Q: What does PET-OMat-S+D3(BJ) (machine-learned potential) give for Cs₂I₄InK (#10) (remark: without LO-TO splitting)?
A: The highest zone-center phonon is 106 cm⁻¹.